First-principles data

- hydroxylated β-Ga2O3(010) at a terminal OH coverage of 5.8 nm⁻² and a bridging OH coverage of 5.8 nm⁻², Ga atom (in C2H6GaO; bonded to O and C, and to 2 O of the surface) of the adsorbed product of the step O-GaEt2* + H2O → O-GaEt(OH)* + C2H6 (earlier: GaEt3 binds at O-H and loses Et as C2H6), surface coverage 0.73 nm⁻²: HSE06 ΔSCF on r²SCAN+rVV10 geometries (remark: its lab check passed, but had no case like this; the product may have lower forms) core-level Ga 2p3/2 binding-energy shift (relative to the substrate's own line) 0.30 eV